First-principles data

[r2SCAN+rVV10] W-substitutional S in freestanding ML 2H-WS₂ (remark: not checked against measurements): formation energy when neutral (from α-S and bcc W) = 6.32 eV, defect formation energy in the neutral charge state, W-rich limit = 7.59 eV, defect formation energy in the neutral charge state, S-rich limit = 3.77 eV
[RPA+rSE@PBEsol//r2SCAN+rVV10] HNMe2 adsorbed on Si(100)-(2×1), with one H on each dimer atom, coverage 0.85 per nm², intact (remark: not checked against measurements): adsorption energy, defined as E(adsorbate/surface) − E(surface) − E(free adsorbate) = -0.33 eV
[optB88-vdW//rev-vdW-DF2] bond cleavage in HCO* yielding CH* and O* on the Co/Si-terminated (100) facet of CoSi decorated with Si adatoms at 13.7 nm⁻², 1.17 nm² cell (remark: the same calculation in rev-vdW-DF2 missed its lab check on clean surfaces' barriers; the barrier may be far too high, as the path may not begin at the reactant's lowest pose): reverse barrier referenced to the products adsorbed separately = 2.47 eV
[r²SCAN] alpha-W, vacancy-assisted diffusion of substitutional silicon on tungsten sites, path: the lowest for long-range travel (remark: the same calculation in PBEsol missed its lab check): lowest principal value of the elastic dipole difference, saddle point minus orientation-averaged ground state (positive = expansive) = -5.5 eV, intermediate principal value of the saddle-point elastic dipole tensor relative to the orientation-averaged ground state (positive = expansive) = 3.4 eV, ΔP_max, largest principal elastic dipole of the transition state after subtracting the orientation-averaged ground-state dipole (positive for dilatation of the crystal) = 3.6 eV
[HSE06 ΔSCF on r2SCAN+rVV10 geometries] bare anatase TiO2(101), surface Ti atom (bonded to 6 O, and to F of the adsorbate; 1.5 Å below the adsorbate-free surface's top heavy atom) beside reacted F2 (split into 2 × F (on Ti)), coverage 0.86 per nm² (remark: its lab check passed, but had no case like this; its calibration, in a metal, may not carry over; other products may be lower; less sure for a transition metal in a compound): Ti 2p3/2 BE (vs. E_vac of the adsorbate-free surface, one-point calibration to experiment) = 463.99 eV
[rev-vdW-DF2] the reaction COH* → OH* + C* on Sc/Si-terminated ScSi(010) (axes c < a < b) (remark: this method missed its lab check; the program warned about an electronic state; no saddle, as the path falls straight to the products): forward barrier on the proposed reaction coordinate, measured from the adsorbed reactant = 0.00 eV
[HSE06 on r2SCAN geometries] amorphous gallium-zinc oxide (1:5 Ga:Zn), Zn atom (bonded to 4 O; 2.62 Å from the defect) at interstitial H (charge +1; as a hydroxyl; nearest metals Zn at 2.4 Å, Zn at 2.5 Å, Zn at 2.5 Å, Zn at 2.6 Å and Zn at 2.6 Å) (remark: such values missed their lab check; a learned potential made the glass): QCC C_Q for Zn-67 = 29.3 MHz
[rev-vdW-DF2] solid Al(C8H20N3)Cl2 (C8H20N3 has SMILES CN(C)CC[N-]CCN(C)C), molecular crystal, space group P21/c, 4 formula units per primitive cell, hypothetical packing copied from the Ga analogue, an ordered model of a disordered crystal (remark: this method missed its lab check on differences between like compounds; this functional's sublimation energies depend on the pseudopotentials): static sublimation energy without vibrational contributions = 104.8 kJ/mol, enthalpy of sublimation at 298 K, estimated as the static sublimation energy minus 2RT = 99.9 kJ/mol, cohesive energy of the crystal relative to unrelaxed molecules = 108.7 kJ/mol, monomer relaxation energy E(optimized) − E(crystal geometry) = -3.8 kJ/mol
[DD-r2SCAN] m-HfO₂, point defect Se_O, on the O site with 4 Hf neighbours at a mean 2.20 Å, net spin 0 μB at charge +6 and 1 μB at charge +5, in a metastable form at charge +6 (remark: it has rearranged away from the named sites; a lower electronic state was found; one charge is never the lowest (negative U); an unsure charge correction; such values missed their lab check): E_rel (q = +6, from the q = +5 geometry) = 1.90 eV, E_rel (q = +5, from the q = +6 geometry) = 3.28 eV
[LDA] Pca2₁ ZrO₂ with 3.12% Ba on cation sites, compensated by vacancies on 1.56% of O sites, (001) film at -2% biaxial strain, one quasi-random Zr31BaO63 cell, uniform polarization reversal with oxygen crossing the cation planes, through Pbcm (remark: the same calculation in r2SCAN+rVV10 missed its lab check; real films switch at far lower fields): intrinsic coercive field from max. dE/dP along the path, forward switching = 20.0 MV/cm, backward intrinsic coercive field (maximum-slope estimate from the switching path) = 17.2 MV/cm
[harmonic transition-state theory on rev-vdW-DF2] decomposition of surface-bound COOH to surface-bound COH and oxygen adatom on Mo(321) (remark: this method missed its lab check on barriers): log10 of the forward rate constant in s⁻¹ at 200 °C = 7.3, log10 of the forward rate constant in s⁻¹ at 300 °C = 8.2, log10 of the forward rate constant in s⁻¹ at 400 °C = 8.9, base-10 logarithm of the per-site reverse rate constant in s⁻¹ at 300 °C and unit coverages = -3.0
[GGA-PBEsol] perovskite modification of BaTiO₃, (110) film clamped to the lattice of SrRuO3, space group Amm2, pseudocubic axes a ≤ b, single domain at 0 K and fixed strain (remark: the same calculation in r2SCAN+rVV10 missed its lab check; the cell is polar, so this may be a frozen ferroelectric's response): large-signal out-of-plane permittivity over ±1 MV/cm = 41.7, field-induced polarization perpendicular to the film at 1 MV/cm, for the stiffer field polarity = 3.27 μC/cm², out-of-plane energy storage density at 1 MV/cm (stiffer polarity) = 1.58 J/cm³
[HSE06-D3(BJ)//r2SCAN+rVV10] silanol-terminated SiO₂(101) in the α-cristobalite structure, αOH = 4.9 OH/nm² (single silanols only), reaction O-Hf(C5H5)(NMe2)2* + H2O → O-Hf(NMe2)2(OH)* + CpH (co-reactant's ligand exchange; following O-H* + HfCp(NMe2)3 → O-Hf(C5H5)(NMe2)2* + HNMe2; the grafted Hf is bonded to one O of the surface), 1.63 nm² cell (remark: r2SCAN+rVV10 missed its lab check on barriers; a higher saddle may lie on the way): activation barrier from the adsorbed state = 1.19 eV, transition state energy with respect to the isolated reactants = 0.43 eV, barrier for the back reaction of the adsorbed products = 0.70 eV
[HSE] O vacancy with added N near the interface of orthorhombic Hf0.5Zr0.5O2(100) on amorphous SiO2, 0.3 Å into the orthorhombic Hf0.5Zr0.5O2 from interface 1 (remark: one site in one model; this method missed its lab check): isotropic part of the 14N hyperfine tensor at the atom with the largest spin, charge state +2 = 28.7 MHz
[a collision-limit estimate on ωB97M(2)//PBE0-D3(BJ)] gas-phase reaction SiH3(OtBu) → SiH3 + OtBu (remark: not checked against measurements): common logarithm of an upper bound on the high-pressure-limit rate constant in s⁻¹ at 200 °C = -33.0, common logarithm of an upper bound on the high-pressure-limit rate constant in s⁻¹ at 300 °C = -24.0, common logarithm of an upper bound on the high-pressure-limit rate constant in s⁻¹ at 400 °C = -17.6
[harmonic transition-state theory on rev-vdW-DF2] bond-breaking step that turns adsorbed AlHCl into adsorbed AlCl plus hydrogen adatom on Al/Rh-terminated RhAl(110) (remark: this method missed its lab check on barriers; a bond is so stretched that an adsorbate may be little more than its pieces): log10 of the forward rate constant in s⁻¹ at 200 °C = 13.0, log10 of the forward rate constant in s⁻¹ at 300 °C = 13.1, log10 of the forward rate constant in s⁻¹ at 400 °C = 13.1
[scalar-relativistic LDA] an isolated pair of neutral Be and Ag atoms, lowest electronic state found, head-on collision, by centre-of-mass energy (remark: not checked against measurements): minimum internuclear distance at a collision energy of 1000 eV = 0.3599 angstrom, minimum internuclear distance at a collision energy of 3000 eV = 0.2231 angstrom
[B3LYP-D4/C-PCM] aqueous SiF3-OSiF3, before any attack on the bond shown by the dash: Si–O distance to the leaving group = 1.591 angstrom
[r2SCAN + Boltzmann transport] pristine Al-terminated (201̄) surface of C2/m CuAl, cut with its top layer 0.51 Å above the next (Al) layer, termination variant 1, primitive surface cell, cell with β = 125° (remark: this method missed its lab check on pure metals): surface diffuseness 1 − p (0 = fully specular) = 0.674, thickness-normalized surface resistivity contribution, Δρ·t per surface, thick film, current-direction average = 16.07 μΩ cm nm, Δρ·d per surface, thick-film limit, I ∥ [010] = 8.18 μΩ cm nm, Δρ·d per surface, thick-film limit, I ∥ [102] = 23.98 μΩ cm nm, unrelaxed 1 − p, with p the Fuchs specularity parameter (0 for specular reflection) = 0.672, slope of film resistivity versus inverse thickness per surface, thick-film limit, if surface scattering were fully diffuse = 23.84 μΩ cm nm
[rev-vdW-DF2] subsurface O interstitial in Cu(111), the most weakly bound atom of an adsorbed layer of 5.9 O atoms/nm² (3 per cell), with the others left on the surface, most stable site up to 2.15 Å deep (remark: a host atom moved far off its site): greatest distance moved by a host atom under the combined influence of the cell's O atoms = 1.31 angstrom, elastic energy stored in the cell's host lattice by all its oxygen atoms = 1.55 eV
[PBEsol on HSE06 geometries] β-Si₃N₄ (#176), point defect Ptᵢ, charge +1, spin 1/2, about Ci symmetry, nucleus: Si with 4 N at 1.73 to 1.78 Å, 3.45 Å from the atom with the most spin, mean of 4 alike: Voronoi atomic spin population ρ = 0.004 electrons
[ωB97M-V//ωB97X-D3(BJ)] gaseous Ni(CO)3(PMe3), name: tricarbonyl(trimethylphosphine)nickel (remark: not checked against measurements; the double hybrid and the other functionals disagree; the ion is at best metastable; a dipole-bound anion wouldn't show in this basis): adiabatic electron affinity = -0.56 eV
[HSE06 on r2SCAN geometries] amorphous form of InGaZnO₄, In atom (bonded to 6 O at 2.04 to 2.44 Å), defect-free, quenched sample 7 (remark: such values missed their lab check, which had only other elements; a learned potential made the glass): ¹¹⁵In NMR quadrupolar coupling parameter C_Q = 212 MHz
[r2SCAN+rVV10] wurtzite CdSe (P63mc), As on Se's site (remark: this charge state isn't settled): nearest-neighbour As–Se distance, charge state +3 = 2.46 angstrom, off-center displacement of As (charge state +3) = 2.28 angstrom
[RPBE on rescaled PBEsol geometries] Co (P63/mmc), free-standing 0.85 nm diameter [0001] nanowire, 22 atoms per repeat, 300 K, current along the wire (remark: not checked against measurements): ballistic electrical conductance for a chemical potential shift of -0.2 eV = 8.66 G₀, ballistic electrical conductance for a chemical potential shift of -0.1 eV = 6.55 G₀, ballistic electrical conductance for a chemical potential shift of +0.1 eV = 7.82 G₀, ballistic electrical conductance for a chemical potential shift of +0.2 eV = 8.27 G₀
[a collision-limit estimate on ωB97M-V//PBE0-D3(BJ)] the gas-phase reaction [Sc(NEtMe)3]2 → 2 Sc(NEtMe)3 (remark: not checked against measurements): common logarithm of an upper bound on the high-pressure-limit rate constant in s⁻¹ at 200 °C = -6.9, common logarithm of an upper bound on the high-pressure-limit rate constant in s⁻¹ at 300 °C = -2.0, common logarithm of an upper bound on the high-pressure-limit rate constant in s⁻¹ at 400 °C = 1.4
[rev-vdW-DF2] an antiparallel bilayer of SnSe2 in AbC CbA stacking, under a vertical pressure of 4 GPa, sites lettered from the bottom, anions in capitals (remark: not checked against measurements; sensitive to the choice of valence shells): relative energy (enthalpy) vs. AbC AcB stacking = 387.65 meV per unit cell, vdW gap d_vdW (atomic plane to atomic plane) = 3.343 angstrom
[scalar-relativistic MP2] single gas-phase pair of neutral Mo and Hg atoms, lowest electronic state found, spin-unrestricted (remark: unlike r2SCAN's): number of spin-up minus spin-down electrons with the atoms 1.3 Å apart = 2
[PBEsol on rescaled r2SCAN geometries (VASP)] InP (F-43m), Te on P's site at the intrinsic stacking fault on (111), charge +1, relative to its site in the bulk on the polar fault's lower-energy side (remark: not checked against measurements; uncertain by about 0.005 eV from the potential step across the fault): site energy E_site in hexagonal (ABA) stacking at a distance of 0.4 Å from the central plane of the fault in the anion-face direction = 0.005 eV, site energy ΔE in a hexagonal (h) stacking environment, 3.0 Å from the centre of the planar defect towards the cation-terminated face = -0.007 eV
[GGA-PBEsol] perovskite SrTiO3 with 1 Zr for Ti in 4 formula units, (111) film clamped to the lattice of SrRuO3, space group P1, pseudocubic axes a ≤ b ≤ c, single domain at 0 K and fixed strain (remark: the same calculation in r2SCAN+rVV10 missed its lab check; for one orientation of the dopants; seems to include a switch that may be irreversible; the cell is polar, so this may be a frozen ferroelectric's response; r2SCAN+rVV10 missed a lab check of how strain shifts anatase's soft mode; omits the quantum motion that keeps real SrTiO3 non-polar): field-induced polarization perpendicular to the film at 1 MV/cm, for the softer field polarity = 20.89 μC/cm², out-of-plane Wst at 1 MV/cm (softer field polarity) = 4.14 J/cm³
[ωB97M-V/SMD//B3LYP-D4] the second intermediate in the aqueous cleavage of the Si-Si bond of Si(OH)3-SiH3 (a cluster model of silicon) by water, 2 further explicit waters, in pure water, associative path; at this point: adduct: Si(central)–Si(leaving) Wiberg index = 0.82, intrinsic atomic orbital partial charge on the central silicon atom = 1.56 e, net atomic charge of the leaving Si from IAO population analysis = 0.18 e
[r2SCAN with semicore states] amorphous gallium-zinc oxide (2:1 Ga:Zn), O atom (bonded to 3 Ga at 1.90 to 2.00 Å), defect-free, quenched sample 1 (remark: such values missed their lab check; a learned potential made the glass): nuclear quadrupole coupling constant C_Q of ¹⁷O = 6.81 MHz